CdZn$_{5}$S$_{3}$Se$_{3}$ (space group P3m1) was studied in r²SCANh, where its computed lowest direct band-gap energy E$_{dir}$ equals 2.361 eV.